Calculated properties

compound; symmetry; theory; result
Cs₂GeI₄Br₂; #44; DFT (r2SCAN); "density ρ 4.47 g cm⁻³; formation energy ΔEcp relative to the most competing phases 43 meV/atom; cohesion energy 2.48 eV per atom"
Na₃LaBi₂; #164; r2SCAN+rVV10; "density ρ 5.91 g cm⁻³; cohesion energy 2.85 eV per atom"